Computed values

Cs2TiPCl (P-6m2, no. 187) by revTPSS -> density of states within about 0.2 eV of the Fermi level 0.532 states/eV per atom, spin polarisation near the Fermi level 82.23 %, largest spin moment on one atom 1.316 μB
ordered In0.25Ga0.75Se (P3m1, no. 156) by PBE+D3(BJ) -> mean electron effective mass 0.10 m_e
delafossite copper indium oxide (R-3m, no. 166), -2% uniaxial strain along [0001] by PBE -> lowest optical phonon at the zone centre (negative if imaginary) 120.9 cm⁻¹
ordered Ta0.5Nb0.5N (Amm2, no. 38) by PBEsol (remark: doubtful: it includes the strain energy of another functional's geometry) -> formation energy -1.30 eV/atom
CoNiAl (Cm, no. 8), -1% biaxial strain in the (001) plane by LDA -> theoretical band gap 0.00 eV
Cu2NCl (C2) by PET-OMat-S (machine-learned potential) -> volume 14.8 Å³/atom
LaCuOTe (P4/nmm) by PBEsol -> theoretical band gap 1.17 eV; vs experiment: band gap = 2.4 eV (indirect)
SiO2 (Pna21), +2.4% uniaxial strain along [001] by PBEsol (remark: doubtful) -> hole mass (harmonic mean over directions) 3.221 m_e
Sc2Ge2Te5 (P-3m1, no. 164), -2.25% biaxial strain in the (0001) plane, other dimensions held by rev-vdW-DF2 -> energy relative to the unstrained cell 9.632 meV/atom, mean in-plane stress, positive in tension -2.473 GPa
AlBN2 (P-3m1, no. 164), at 4.5 GPa by PBE+D3(BJ) -> hole mass (harmonic mean over directions) 2.304 m_e
ordered Mg0.5Zn0.5SnO3 (R3, no. 146), +3.6% biaxial strain in the (0001) plane by PBE+D3 -> mean electron effective mass 0.19 m_e
Zn4HfGeSi2N8 (P1, no. 1) by GLLB-SC (remark: doubtful) -> hole mass (harmonic mean over directions) 2.077 m_e